First-principles data

Compound  Symmetry  Case  Functional  Remark  Net moment [μB/atom]
Ce2PdRh5B2  I4/mmm, no. 139  -  optPBE-vdW  -  0.11
Co2InGe  Fm-3m, no. 225  -  DFT (LDA)  -  0.31
Ni2AuZn  P4/mmm  -  LDA (VWN)  -  0.00
Hf2Co7  C2/m  -  DFT (r2SCAN)  -  1.11
BaVNiP2  I-4m2  -2% biaxial strain in the (001) plane  DFT (PBEsol)  -  0.19
MnGeBr4  C2/m  -  r2SCANh  -  0.83
NaCl-type ErP  -  +3.6% isotropic strain within the (110) plane  DFT (r2SCAN)  not the ground state  1.48
K2CuC2O6  Fdd2, no. 43  at p = 9 GPa  AM05  -  0.09
Ca2CrO3Br  P4/nmm  -  optB86b-vdW  not the ground state  0.43
CaMo2O4  I41/amd  -  SCAN+rVV10  -  0.00
La2YMn4Sn4  Immm, no. 71  at p = 6 GPa  v2-sregTM  not the ground state  1.38
Fe3CoMnNi  P4mm, no. 99  +1.6% isotropic strain within the (001) plane  DFT (r2SCAN)  -  2.33